{"compound": "rubidium thallium telluride (RbTlTe₅)", "space_group": "Cm, no. 8", "method": "r2SCAN+rVV10 shifted to the HSE06 gap", "n(589 nm) at 41° from the a axis": 2.71, "refractive index along the b axis at 589 nm": 5.00, "n (λ = 589 nm, E at 14° to c)": 5.64}
{"compound": "Cs₂Te₂O₅", "space_group": "Pbca, no. 61", "method": "r2SCAN shifted to the HSE06 gap", "refractive index along the a axis at 589 nm": 1.88, "refractive index along the b axis at 589 nm": 1.98, "refractive index along the c axis at 589 nm": 1.99}